{"formula": "amorphous SiO2 with 4.1 OH per nm²", "case": "reaction O-H* + Mo(NMe2)4 → O-Mo(NMe2)3* + HNMe2 (Mo(NMe2)4 = tetrakis(dimethylamido)molybdenum) at a full inhibitor layer of (dimethylamino)trimethylsilane (bound by SiMe3(NMe2) + H* → SiC3H9* + C2H7N; 2.8 per nm²), 1.45 nm² cell", "xc": "optB88-vdW//r2SCAN+rVV10", "remark": "not checked against measurements; one patch of a glass that a learned potential made; the slab has a lower form", "reaction energy with the products still adsorbed, referenced to the separated reactants [eV]": 0.95, "overall reaction energy, separated reactants to separated products [eV]": 0.55}
{"formula": "porous organosilicate glass (SiCOH) with two methyl groups to three Si (modelled as Si27C18O45H54)", "case": "one HCl molecule, at one cell's bottleneck, centred 2.63 Å from the nearest atom of the undisturbed glass, closest contact H to O 2.56 Å, at the transition state", "xc": "r2SCAN+rVV10", "remark": "the glass is a bond-switching model; a lower path may be missing", "net molecular charge (Bader) [e]": 0.00, "bond length r of the molecule [Å]": 1.283, "maximum atomic displacement of the glass [Å]": 0.33, "glass strain energy [eV]": 0.05}